Computed values

Calculations on the (100) surface of HfWO4 (P-1) (10.0 Å film) with DFT (r2SCAN) yield an E_vac − E_CBM of 3.28 eV.